Calculated properties

H2CdO2 (Cm), Zn substituting for Cd, 1 in 6 by MACE-MPA-0 (machine-learned potential) -> ΔE_sub -0.34 eV